chlorine-on-oxygen substitutional defect in InGaZnO4 (amorphous, low density, 5.53 g/cm³), nearest neighbors of the original O atom: Ga (1.86 Å), Zn (1.94 Å), In (2.32 Å), In (2.40 Å); DD-PBE0 (remark: a learned potential made the glass; not checked against measurements; one site in one model; the ion has left its site, so it's more like an interstitial near a neutral vacancy; includes a lasting rearrangement of the glass; a lower form of another sort isn't counted); transition level below conduction band (+1/-1): 0.22 eV
F on O's site in amorphous In-Ga oxide (In:Ga = 1:2), at an O site originally bonded to Ga at 1.85 Å, In at 2.12 Å, In at 2.19 Å, Ga at 2.21 Å; DD-PBE0 (remark: a learned potential made the glass; not checked against measurements; one site in one model; the ion has left its site, so it's more like an interstitial near a neutral vacancy); transition level below conduction band (+1/-1): -0.15 eV
interstitial O in amorphous In-Ga oxide (In:Ga = 1:5), at a site where it rests at charge 0 as a peroxide ion, with O bonded to Ga at 1.91 Å, Ga at 2.04 Å, and O bonded to Ga at 2.08 Å, Ga at 2.21 Å; hybrid DFT (HSE06) (remark: a learned potential made the glass; not checked against measurements, and a related check on crystals missed; a single hole may be bound too weakly; one site in one model; includes a lasting rearrangement of the glass); transition level below conduction band (0/-1): 0.86 eV; transition level below conduction band (-1/-2): 1.56 eV; transition level above valence band (0/-1): 2.36 eV; transition level above valence band (-1/-2): 1.65 eV
hydrogen interstitial (H_i) in a-In-Ga-Zn-O with In:Ga:Zn = 5:1:3, structure 1, 168 atoms per cell; hybrid DFT (HSE06) (remark: a learned potential made the glass; not checked against measurements; the RPA puts such levels lower in energy); transition level below conduction band (+1/-1, between each charge's most stable site, counting only the hydride at -1): -0.95 eV; transition level below conduction band (+1/-1, between each charge's most stable site): -0.95 eV
self-trapped-hole peroxide state (q = +2) in a-In-Ga-Zn-O with In:Ga:Zn = 3:1:1, on atoms near (within a few Å of) an O site of the highest valence state, which started with one Zn bond of 1.93 Å and In bonds of 2.15, 2.22 and 2.26 Å; hybrid DFT (HSE06) (remark: a learned potential made the glass; not checked against measurements, and a related check on crystals missed; one site in one model); transition level below conduction band (+2/0): 1.40 eV; transition level above valence band (+2/0): 0.93 eV
self-trapped-hole peroxide state (q = +2) in a-In-Ga-Zn-O with In:Ga:Zn = 3:2:1, on atoms within a few Å of an O site at the top of the valence band, originally bonded to Ga at 1.96 Å, Zn at 1.97 Å, Zn at 2.04 Å, In at 2.32 Å; DFT (r2SCAN) (remark: a learned potential made the glass; not checked against measurements, and a related check on crystals missed; one site in one model); transition level below conduction band (+2/0): 1.27 eV; transition level above valence band (+2/0): 0.17 eV
nitrogen incorporated in place of oxygen in an amorphous oxide of In, Ga and Zn in the atomic ratio 10:1:1, O site, original bond lengths 1.97 Å (Zn), 2.13 Å (In), 2.15 Å (Ga), 2.21 Å (In); DD-PBE0 (remark: a learned potential made the glass; not checked against measurements, and a related check on crystals missed; one site in one model); transition level below conduction band (+1/-1): 0.56 eV; transition level above valence band (+1/-1): 2.24 eV
single O2 molecule in an interstitial position in amorphous 2:1 In-Ga oxide, void-adjacent site where it sits as triplet O2 in charge state 0, one O not bonded to any metal, the other bonded to In at 2.62 Å; HISS (remark: a learned potential made the glass; not checked against measurements, and a related check on crystals missed; one site in one model); transition level below conduction band (0/-2): 1.31 eV; transition level below conduction band (0/-1): 1.23 eV; transition level below conduction band (-1/-2): 1.39 eV